MACE-MPA-0 (machine-learned potential) gives neutral Rh_Co in RhCo3Sb12 (R-3, #148) (32-atom cell, from the pure elements) an E_form of -0.84 eV.

r2SCAN-L predicts that neutral C_i in Th7Te12 (P-6, #174) (38-atom cell, Te-rich) (remark: doubtful: it includes the strain energy of another functional's geometry) has an E_form of 0.15 eV.

GGA-PBEsol predicts that the CsBr2(110) surface (I4/mmm, #139) (10.3 Å film) has an EA of 3.52 eV.

SevenNet-l3i5 (machine-learned potential) gives MgHgZn6S4Te4 (Pm, #6) an atomic volume of 26.1 Å^3/atom.

LDA gives neutral v_Hf in a sheet of HfVS2Se2 (36-atom cell, from the pure elements) (remark: doubtful: it includes the strain energy of another functional's geometry) an E_form of 5.64 eV.

r2SCAN+D3(BJ) gives a free-standing 2D crystal of ordered PtS1.5Se0.5 (P21/m, #11) (1 layer) a cleaving energy of 0.40 J m⁻².

r²SCAN predicts that the YTe2(100) surface (P4/nmm, #129) (15.3 Å film) has a mean nearest-neighbour distance of 3.100 Å, a slab thickness between the outermost nuclei of 14.28 Å and a shortest interatomic distance of 3.011 Å.

HISS+SOC predicts that the BaAl2S4(100) surface (P4/nbm, #125) (11.5 Å film) (remark: doubtful: it includes the strain energy of another functional's geometry) has a surface energy γ of 0.25 J m⁻².